Calculated properties

RuScAg₂O₅ (space group #12) | r2SCAN | ΔEf -1.54 eV atom⁻¹
RuCrP (space group #189) | r2SCAN | ΔEf -0.58 eV atom⁻¹
CrRb₂Se₂ (space group #71) | HSE06 | ΔEf -1.10 eV atom⁻¹
SnGaBi₂Te₆ (space group #164) | r²SCAN+rVV10 | ΔEf -0.25 eV atom⁻¹
NiCdMgCa₄S₇ (space group #160) | r2SCAN | ΔEf -1.75 eV atom⁻¹
Al₂HfNd (space group #57) | r2SCAN | ΔEf -0.41 eV atom⁻¹
Pb₃S (space group #129), no spin | r²SCAN+rVV10 | ΔEf -0.30 eV atom⁻¹
ErNi2ScO5 (space group Pbam) | r²SCAN+U | ΔEf -2.71 eV atom⁻¹
BiSiTe₃ (space group #148) | r²SCAN+rVV10 | ΔEf -0.22 eV atom⁻¹
FeRuP (space group Pnma) | r2SCAN | ΔEf -0.42 eV atom⁻¹
NiAsO₄ (space group #14) | r²SCAN+U | ΔEf -1.20 eV atom⁻¹
NbHf₄C₄ (space group #87) | r2SCAN | ΔEf -0.91 eV atom⁻¹
SnNi₃O₅ (space group #8) | r²SCAN+U+rVV10 | ΔEf -1.37 eV atom⁻¹
Cs15V(PO4)4Se4 (space group I-4) | r2SCAN | ΔEf -2.09 eV atom⁻¹
RuMoHf (space group #62) | r2SCAN | ΔEf -0.14 eV atom⁻¹
Mn2HfSe4 (space group Cmmm) | r2SCAN | ΔEf -1.17 eV atom⁻¹
SnFe₄V₂Ge (space group #123) | r2SCAN | ΔEf -0.03 eV atom⁻¹
TiSc₂O₅ (space group #62) | r2SCAN | ΔEf -3.63 eV atom⁻¹
In₂MgSr₂N₄ (space group #12) | r2SCAN | ΔEf -0.58 eV atom⁻¹
CuPdMo₂ (space group #129) | r2SCAN | ΔEf 0.07 eV atom⁻¹
C₃Sb₅As (space group #2) | r²SCAN+rVV10 | ΔEf 0.02 eV atom⁻¹
NbAu₂BaS₄ (space group #8) | r2SCAN | ΔEf -1.11 eV atom⁻¹
Mn₃Bi₂O₉ (space group #197) | r²SCAN+U | ΔEf -1.58 eV atom⁻¹
PdLa₂SiO₆ (space group #107) | r2SCAN | ΔEf -2.70 eV atom⁻¹